Simulation summary

PET-OMAD-S (machine-learned potential) gives PbBiO₂Br [I4mm, tetragonal] a V/N of 20.1 Å³/atom.